Within ωB97M-V/SMD//B3LYP-D4 with 12 explicit outer waters, [MoO(OH)(H2O)4]²⁺ in aqueous solution (octahedral, doublet) is found to have a ⟨Σq_IAO⟩ of the outer waters of 0.79 e. Within r2SCAN+rVV10, Ir_5 cluster on the clean Ti-terminated TiN(111) surface (lowest form found, unreacted with the surface) (remark: this method missed its lab check; a larger cell may hold a lower, longer shape; the slab's magnetism may be an artefact) is found to have a ΔE per atom relative to bulk metal of -0.46 eV, a mean adsorption energy per atom relative to free atoms (positive = exothermic) of 8.04 eV and an E_frag (3 + 2 atoms, fragments adsorbed) of 0.52 eV.